Computed values

formula, symmetry, case, theory, average volume per atom [Å3/atom]
TlPb2SbO4, "Pmn2_1, no. 31", -, r2SCAN+rVV10, 19.2
MgZnGa2O5, "C2/m, no. 12", spin-restricted, r2SCAN+U, 10.3